Computed values

Crystal; Space group; System; Method; Remark; Result
KAgInCl6; C2; (100) surface, 13.8 Å film; PET-OMAD-S (machine-learned potential); -; surface energy σ 0.11 J/m^2
tetragonal Na₂MgSnSe₄; No. 82; (100) facet, 13.8 Å film; HISS; -; E_vac − E_VBM 6.75 eV
rhombohedral Ti₂CGe; No. 166; -; r2SCAN meta-GGA; -; mean density of states in a window of roughly ±0.4 eV centred on EF 0.516 states/eV per atom
monoclinic CaAlGeO₄F; No. 15; -; r2SCAN meta-GGA; -; θD from the mean sound velocity 586.9 K
orthorhombic SnGeSi₁₀; No. 25; Al_Si defect (site 7 of 10), 1 in 20; SCAN+rVV10; doubtful: it includes the strain energy of another functional's geometry; energy of substitution 0.76 eV
tetragonal Ag₂GaAlO₄; No. 82; -; DFT (PBEsol); -; average volume per atom 13.0 Å³ per atom
Ir2CuZn5; I4/mmm; Cd substituting for Zn (next to 2 Cu, 4 Ir and 6 Zn), 1 in 20; r2SCAN meta-GGA; -; "unit-cell parameter a 5.366 Å; unit-cell edge length c 7.493 Å; average of the 12 shortest interatomic distances from the doping site 2.725 Å; volume change per atom 1.459 %"
Mg3ZnGe2O8; R-3m; Si substituting for Ge, 1 in 4; r2SCAN meta-GGA; -; "unit-cell parameter a 5.833 Å; unit-cell edge length c 14.15 Å; average of the 4 shortest interatomic distances from the doping site 1.672 Å; volume change per atom -1.672 %"
tetragonal Sc₄FeGa₃; No. 123; (110) facet, 4.5 Å film; r²SCAN+rVV10; doubtful: it includes the strain energy of another functional's geometry; surface energy σ 1.54 J/m^2
monoclinic Sr₃GaSb₃; No. 14; Cd_Ga defect (site 1 of 2), 1 in 8; r2SCAN meta-GGA; -; "unit-cell parameter a 11.80 Å; lattice constant b 14.61 Å; unit-cell edge length c 13.57 Å; average of the 4 shortest interatomic distances from the doping site 2.872 Å; volume change per atom 0.389 %"
NbReS4; P-1; V substituting for Nb, 1 in 6; SevenNet-0 (machine-learned potential); doubtful: it includes the strain energy of another functional's geometry; energy of substitution 0.14 eV
cubic Ba₂ScIrO₆; No. 225; Br_O defect, 1 in 18; optPBE-vdW; doubtful: it includes the strain energy of another functional's geometry; energy of substitution 3.66 eV
rhombohedral V₂Pd₂C; No. 166; (101̄1) facet, 9.8 Å film; r2SCAN meta-GGA; -; surface energy σ 1.97 J/m^2
tetragonal ZrNiGe; No. 129; -; r2SCAN meta-GGA; -; mean density of states in a window of roughly ±0.4 eV centred on EF 0.560 states/eV per atom
Au3Ag; I4/mmm; (100) surface, 4.1 Å film; mBEEF; -; mean density of states in a window of roughly ±0.2 eV centred on EF 0.289 states/eV per atom
tetragonal KNaLaTaO₅; No. 129; Ti_Ta defect, 1 in 4; DFT (PBEsol); -; "total spin moment per cell 1 μB; highest spin magnetic moment among all atomic sites 0.134 μB"
Heusler NbNi₂Sn; -; (110) facet, 10.8 Å film; HSE12s; -; WF 4.66 eV
Ag2CuTiS4; I-42m; Cr substituting for Ti, 1 in 4; DFT-LDA; -; mean density of states in a window of roughly ±0.4 eV centred on EF 0.469 states/eV per atom
tetragonal TiPd₄Ni₃Ge₄; No. 111; -; DFT (PBEsol); -; magnetization M 0.01 μB/atom
scheelite-type BaMoO4; I41/a; Co substituting for Mo, 1 in 4; DFT (PBEsol); doubtful; energy of substitution 7.51 eV
monoclinic Mg₄CuAu₂Ge; No. 12; -; r2SCAN meta-GGA; -; "mean nearest-neighbour (NN) distance of gold for a coordination number of 8 2.809 Å; mean nearest-neighbour (NN) distance of copper for a coordination number of 8 2.809 Å"
RhZnSn; F-43m; Al substituting for Zn, 1 in 8; AM05; doubtful: it includes the strain energy of another functional's geometry; energy of substitution -0.70 eV
Sb4Se3; R-3m; -; HSE06+D3(BJ); -; computed highest occupied to lowest unoccupied eigenvalue gap 0.050 eV
glaserite-type Rb₃NaRu₂O₈; -; N_O defect (2-fold site), 1 in 24; HSE06 hybrid DFT; doubtful; computed largest energy gap near the Fermi level 1.626 eV
BaMgCu2; P63/mmc; (10-10) surface, 7.8 Å film; SOGGA; doubtful; mean density of states in a window of roughly ±0.2 eV centred on EF 0.503 states/eV per atom
RbScTe2; P63/mmc; (11-20) surface, 4.3 Å film; r²SCAN+D3(BJ); -; surface energy σ 0.33 J/m^2
monoclinic IrCo₂Cu₂Al₅; No. 12; Ga_Al defect (next to 3 Al, 3 Co, 3 Cu and 2 Ir), 1 in 15; r2SCAN meta-GGA; -; energy of substitution 0.49 eV
ZrSn4S2Se8; P3m1; neutral Se vacancy (site 1 of 8), 45-atom cell, from the pure elements; HSE06+D3(BJ); doubtful: it includes the strain energy of another functional's geometry; formation enthalpy 1.66 eV
WMoS2Te2; P-3m1; neutral Te interstitial, 48-atom cell; HSE06 hybrid DFT; -; computed highest occupied to lowest unoccupied eigenvalue gap 0.000 eV
orthorhombic Al₈P₆AsSb; No. 38; -; DSH; -; "computed largest energy gap near the Fermi level 1.711 eV; computed highest occupied to lowest unoccupied eigenvalue gap 1.711 eV"
In₄S₅Br; -; 2D sheet, close pair; DFT (PBEsol); -; "unit-cell parameter a 7.866 Å; lattice constant b 12.95 Å; height difference Δz between the highest and lowest atoms 7.863 Å; closest separation of the Br atom pair 3.677 Å"
trigonal InGaAl₄P₆; No. 156; Al_In× defect, 48-atom cell; r2SCAN meta-GGA; -; "average displacement of first-nearest-neighbor atoms away from the defect site -0.134 Å; maximum host-atom displacement 0.161 Å"